DFT results

| compound | symmetry | case | method | remark | result |
|---|---|---|---|---|---|
| MoPtNi | No. 44 | +2% uniaxial strain along [001] | DFT (PBEsol) | - | mean density of states in a window of roughly ±0.2 eV centred on E_F 0.665 states/eV per atom; mean Fermi velocity ⟨v_F⟩ 4.177 10⁵ m/s; energy difference ΔE with respect to the unstrained lattice 5.122 meV/atom; tension-positive uniaxial stress 6.124 GPa |
| LaBi3 | Pm-3m | - | DFT (PBE) | - | mean density of states in a window of roughly ±0.2 eV centred on E_F 0.561 states/eV per atom |
| Sr2PdHgO4 | No. 123 | - | DFT (LDA) | doubtful | mean density of states in a window of roughly ±0.2 eV centred on E_F 0.224 states/eV per atom |
| TaMoC2 | No. 25 | on the lattice of WMoC2 | DFT (PBEsol) | - | mean density of states in a window of roughly ±0.2 eV centred on E_F 0.582 states/eV per atom; mean Fermi velocity ⟨v_F⟩ 3.945 10⁵ m/s |
| ScVBr6 | No. 162 | +2% uniaxial strain along [1-100] | rVV10 | - | mean density of states in a window of roughly ±0.2 eV centred on E_F 0.733 states/eV per atom; electron spin polarization in an energy window around E_F 100 %; maximum local spin moment 1.821 Bohr magnetons; energy difference ΔE with respect to the unstrained lattice 0.755 meV/atom; tension-positive uniaxial stress 0.409 GPa |
| rhombohedral bismuth | No. 166 | -1.5% biaxial strain in the (0001) plane, other dimensions held | vdW-DF | - | mean density of states in a window of roughly ±0.2 eV centred on E_F 0.112 states/eV per atom; energy difference ΔE with respect to the unstrained lattice 4.335 meV/atom; mean biaxial stress (tension positive) -1.173 GPa |
| TiCoSi | No. 189 | -1.2% biaxial strain in the (11-20) plane | DFT (PBE) | - | mean density of states in a window of roughly ±0.2 eV centred on E_F 0.783 states/eV per atom; energy difference ΔE with respect to the unstrained lattice 4.386 meV/atom; mean biaxial stress (tension positive) -4.238 GPa |
| CsB2C6 | Amm2 | -1.6% uniaxial strain along [010] | DFT (LDA) | doubtful: the k-mesh, or the interpolation on it, may be too coarse | mean density of states in a window of roughly ±0.2 eV centred on E_F 0.214 states/eV per atom |